DFT results

| compound | case | theory | remark | result |
|---|---|---|---|---|
| rutile germanium(IV) oxide | vacancy–N defect pair (V_O–N_O), charge +2, spin 1/2, about C2v symmetry, nucleus: O with 3 Ge at 1.87 to 1.93 Å, 2.77 Å from the atom with the most spin, mean of 4 alike | r²SCAN on HSE06 geometries | in a test radical the isotropic part was over 25% off the all-electron value | isotropic ¹⁷O hyperfine coupling a -0.88 MHz; axial ¹⁷O hyperfine coupling b (A∥ = a + 2b) -2.11 MHz |
| otherwise H-covered Si(001)-2×1 | reaction SnH4(g) → SnH3* + H* (dissociative adsorption; SnH3 goes to the Ge atom and H to the Si atom) at the two atoms of one dimer (bare Si and bare Ge), 2.36 nm² cell | HSE06-D3(BJ)//r²SCAN+rVV10 | r2SCAN+rVV10 missed its lab check on barriers | activation barrier (from the adsorbed state) 0.11 eV; transition-state energy (relative to the separated reactants) -0.70 eV; reverse barrier 1.92 eV; overall barrier (largest rise from any state to a later one) 0.11 eV |